Computed values

crystal & space group & system & functional & remark & result \\
\hline
gas-phase dissociation Zn(OH)(hfac)⁻ → Zn(hfac)⁻ + OH & - & hfac: hexafluoroacetylacetonato & ωB97M-V//ωB97X-D3(BJ) & not checked against measurements & dissociation energy at 0 K 3.72 eV \\
ferroelectric LiNbO3 & R3c & Y on Li's site & DD-RSH-CAM & - & distance from the Y atom to its nearest neighbour, O (charge +2) 2.17 Å; displacement of the Y atom from the lattice site (charge +2) 0.28 Å; distance from the Y atom to its nearest neighbour, O (charge +1) 2.15 Å; displacement of the Y atom from the lattice site (charge +1) 0.23 Å \\